According to HSE06 hybrid DFT, an O vacancy with 2 N in place of 2 O beside it near the interface of amorphous SiO2 on amorphous InGaZnO4 (0.8 Å into the amorphous InGaZnO4 from interface 1) (remark: one site in one model; involves a charge at which two N have bonded as N2 or its anion; includes a wider rearrangement of the stack; an unsure charge correction; its depth differs with its charge; this method missed its lab check) has a thermodynamic transition level ε(+6/0) relative to the valence band maximum of amorphous InGaZnO₄ of 2.11 eV and a thermodynamic transition level ε(+5/0) relative to the valence band maximum of amorphous InGaZnO₄ of 2.08 eV.